Within DFT-PBE, a neutral V_N center (next to 1 Al, 1 In and 3 Mg) in MgAlInTiN4 [P3m1, #156] (32-atom supercell) (remark: doubtful) is found to have a M_tot per cell of 0.042 Bohr magnetons and a maximum local spin moment of 0.013 Bohr magnetons.
A sheet of VPBr [P3m1] (2 layers) was studied in optB88-vdW, where its DOS near EF (about ±0.2 eV) equals 0.808 states/eV per atom, its spin polarization near EF equals 99.73 % and its maximum local spin moment equals 1.000 Bohr magnetons.
IrPtGeSi (100) [Pmn2_1, #31] (10.8 Å thick) was studied in optB86b-vdW, where its E_vac − EF equals 5.01 eV.
Within DFT-PBEsol, a neutral N_i center in Hf2CN [R-3m, #166] (28-atom supercell) is found to have a DOS near EF (about ±0.4 eV) of 0.208 states/eV per atom.
A sheet of VCl3 was studied in DFT-PBEsol, where its maximum local spin moment equals 1.678 Bohr magnetons.
The (010) facet of lautite (CuAsS) (7.5 Å thick) was studied in PET-OMAD-S (machine-learned potential), where its surface energy per unit area equals 0.46 J m⁻².
NbAl (010) [Cmmm, #65] (6.4 Å thick) was studied in DFT-PBEsol, where its ⟨dNN⟩ equals 2.770 Å, its film thickness (nucleus to nucleus) equals 4.225 Å and its minimum nearest-neighbour distance equals 2.769 Å.
Within DFT-PBE, an As_Si center (10-fold site) in CoNiSi4 [R-3m, #166] (substituted fraction x = 1/16) is found to have a DOS near EF (about ±0.4 eV) of 0.228 states/eV per atom.
CSi4 (010) [C2/m, #12] (7.0 Å thick) was studied in MACE-MPA-0 (machine-learned potential), where its surface energy per unit area equals 0.96 J m⁻².
Within PET-OMAD-S (machine-learned potential), wurtzite SiGe is found to have an enthalpy of mixing ΔH_mix with respect to pure P63/mmc silicon and P63/mmc germanium of 11.94 meV atom⁻¹.
Ga2Ta3 [P4/mbm] was studied in optB88-vdW, where its DOS near EF (about ±0.2 eV) equals 0.334 states/eV per atom.
TaVH (010) [Fdd2, #43] (9.1 Å thick) was studied in DFT-PBE, where its film thickness (nucleus to nucleus) equals 8.458 Å and its minimum nearest-neighbour distance equals 1.758 Å.
Within optB86b-vdW, Ru2Co5Ge2Si2 [P3m1] is found to have a net magnetic moment μ of 0.18 μB per atom.
Within DFT-PBEsol, the (11-20) surface of LiNbS3 [R3c] (9.5 Å film) (remark: doubtful: it includes the strain energy of another functional's geometry) is found to have a surface energy per unit area of 0.43 J m⁻².
Al substituting for Si (site 2 of 3) in SnGe2Si3N8 [Pm] (1 in 9) was studied in PBEsol+D3(BJ) (remark: doubtful: it includes the strain energy of another functional's geometry), where its ΔE_sub equals 0.97 eV.
Within DFT-PBE, CsCl-type CoFe is found to have a DOS near EF (about ±0.4 eV) of 0.641 states/eV per atom, a spin polarization near EF of -52.71 % and a maximum local spin moment of 2.836 Bohr magnetons. Experimentally, it has an ordered moment of 3.05 μB (ordered CsCl type, for Fe, approximate).
A Zn_Au center in AuAg [R-3m, #166] (dopant: Zn, 12.5%) was studied in DFT (LDA), where its DOS near EF (about ±0.4 eV) equals 0.307 states/eV per atom.
Hg2SSe [P3m1, #156] was studied in PET-OMAD-S (machine-learned potential), where its V/N equals 27.0 A^3/atom.
Within SevenNet-l3i5 (machine-learned potential), a neutral V_N center in Ti3CN2 [I4/mmm, #139] (vs. pure elements, 30 atoms/cell) is found to have a defect formation enthalpy ΔHf of 2.81 eV.
Within DFT (LDA), a 2D form of PbGeBr2I2 [P2/m, #10] (1 monolayer) is found to have a conduction band minimum below the vacuum level of 4.38 eV.
A F_O center (site 2 of 3) in MgSiO3 [C2/m, #12] (substituted fraction x = 1/18) was studied in LAK, where its computed largest energy gap near the Fermi level equals 4.440 eV and its computed energy gap between occupied and unoccupied states equals 0.000 eV. As measured, undoped MgSiO3 (enstatite, Pbca) has a band gap of 8.8 eV (300 K, normal-incidence specular reflectance).
MgZnO2 (11-20) [R3m, #160] (8.1 Å thick) was studied in DFT-PBEsol, where its ionization potential equals 5.53 eV.
Within DFT (r2SCAN), a neutral Hf_Ta center (site 1 of 2) in HfTa2ZrSi4 [Pmm2, #25] (32-atom supercell) is found to have a DOS near EF (about ±0.4 eV) of 0.434 states/eV per atom.
A N_O center (2-fold site) in PbTiO3 [Cmm2, #35] (+1% (110) epitaxial strain, dopant fraction 1/18) was studied in DFT-PBE, where its computed largest energy gap near the Fermi level equals 1.337 eV and its computed energy gap between occupied and unoccupied states equals 0.253 eV.